p(2×1)-O/Mo(110) (0.5 ML, threefold hollow), surface Mo atom (bonded to O and 10 Mo, and to N of the adsorbate; 1.2 Å below the adsorbate-free surface's top heavy atom) beside adsorbed atomic N, θ = 0.89 nm⁻² by r²SCAN ΔSCF on r²SCAN+rVV10 geometries -> Mo 3d5/2 binding energy (referenced to the Fermi level, calibrated to one measured line) 228.15 eV, Mo 3d5/2 CLS relative to the substrate component 0.26 eV, Mo 3d5/2 BE shift from the substrate line (initial-state part only) 0.42 eV, final-state contribution to the Mo 3d5/2 core-level shift relative to the substrate peak -0.16 eV
isolated slab with 5 metal-atom layers built from bulk P21/c Hf0.5Zr0.5O2 in the (111) orientation, alternating Hf and Zr planes, 2 H2O adsorbed per 49 Å² cell on each surface by r²SCAN on r²SCAN+rVV10 geometries (remark: not checked against measurements) -> formation energy relative to monoclinic P21/c bulk and gas-phase H2O at 0 K 109.9 meV per cation
pseudomorphic Os/Pd(110), 3-monolayer film by r²SCAN+rVV10 (remark: the program warned about an electronic state; the slab's magnetism may be an artefact) -> workfunction 4.62 eV, d_min between first-ML atoms and substrate Pd 2.71 Å, QTAIM (Bader) charge per atom of the first layer 0.15 e, absolute Hirshfeld spin moment per atom of the top layer 0.05 Bohr magnetons, d-band center of the top layer relative to the Fermi level -1.77 eV
amorphous Si3N4 (NH2: 4.3 nm⁻², NH: 4.3 nm⁻²), surface N atom (bonded to 3 Si; 3.2 Å below the surface's top heavy atom) by r²SCAN on r²SCAN+rVV10 geometries (remark: one small patch, and a learned potential made the glass; the surface is metastable, as it has a lower form) -> net Bader charge of the nitrogen atom in the ground state -2.30 e, final-state Bader charge of N, including the core-hole charge -1.72 e
(103) twin boundary in monoclinic HfO2 by DFT (r2SCAN) (remark: from thin grains and few k-points, so it can be tenths of an eV off; the two grains' band edges are offset, which narrows the gap; a lower structure may exist; may depend on the cell's size) -> highest occupied level minus bulk valence band maximum 0.13 eV, lowest unoccupied state energy referenced to the bulk conduction-band minimum 0.21 eV
Ga2O3 in the amorphous state, Ga atom (bonded to 4 O; 3.91 Å from the defect) at interstitial H (charge +1; as a hydroxyl; nearest metals Ga at 2.4 Å, Ga at 2.5 Å, Ga at 2.6 Å, Ga at 2.6 Å and Ga at 2.7 Å) by DFT (r2SCAN) (remark: not checked against measurements; a learned potential made the glass; without the cell's charged background, about 0.2 eV higher per unit of positive charge; with the core hole its sign may differ) -> Ga 1s binding energy shift in the initial-state approximation, relative to the Ga mean in the pristine film 0.07 eV, initial-state Ga 1s core-level binding energy shift relative to the same atom in the defect-free structure 0.02 eV
Al0.75Sc0.25N (wurtzite), La content 8.33% of cation sites, no applied stress, one SQS realization with cell contents Al32Sc12La4N48 by hybrid DFT (HSE06) (remark: this method missed its lab check) -> calculated bandgap (counting any defect levels) 3.8 eV
InGaZnO4 in the amorphous state, O atom (bonded to 2 In, 1 Ga and 1 Zn; 3.91 Å from the defect) at an O vacancy (charge +2; the missing O was bonded to 1 In and 2 Ga; nearest metals Ga at 1.9 Å, Ga at 2.2 Å, In at 2.3 Å, Zn at 2.8 Å and Zn at 2.9 Å) by LAK on r²SCAN geometries (remark: such values missed their lab check; a learned potential made the glass) -> C_Q(¹⁷O) 4.64 MHz
C (Fd-3m), Ru_C, lowest-energy configuration for each charge state by hybrid DFT (HSE06) -> principal value of the isotropic elastic dipole tensor, P, for q = 0 (positive = expansive) 35.2 eV
the gas-phase dissociative ionization e⁻ + RhI2 → RhI⁺ + I + 2 e⁻ by PBE0-D3(BJ)//ωB97X-D3(BJ) (remark: not checked against measurements; includes a large, rough spin-orbit shift; a ground state's spin is unsure) -> reaction threshold energy from thermochemistry at 0 K 10.33 eV
octamethylcyclotetrasiloxane adsorbed on bare Cu(111), molecularly adsorbed at 0.67 per nm² by r²SCAN+rVV10 -> length of the shortest adsorbate-to-surface H-Cu bond 2.25 Å, largest change in Si-C bond length on adsorption 0.011 Å
amorphous In-Ga-Zn oxide (In:Ga:Zn = 2:1:3), In atom (neighbours O at 2.08, 2.15, 2.23 and 2.43 Å; H at 2.02 Å; nearest metal Zn at 3.04 Å; 2.02 Å from the defect) at an O vacancy holding one H (charge 0; as H on metal; the missing O was bonded to 2 In and 1 Zn; nearest metals Zn at 1.8 Å, In at 2.1 Å, In at 2.3 Å, In at 3.4 Å and Zn at 3.4 Å) by HSE06 on r²SCAN geometries (remark: not checked against measurements; a learned potential made the glass; it may ionize in a larger cell; this method's Ga and In couplings were 30 to 70% too small in two measured radicals; the isotropic part lacks core polarization; this form is never the stable one in HSE06) -> isotropic hyperfine constant A_iso of ¹¹⁵In 1727 MHz, smallest-magnitude principal value of the ¹¹⁵In hyperfine tensor 1678 MHz, ¹¹⁵In A-tensor principal value (middle by absolute value) 1679 MHz, principal hyperfine parameter Aii of ¹¹⁵In (largest in magnitude) 1823 MHz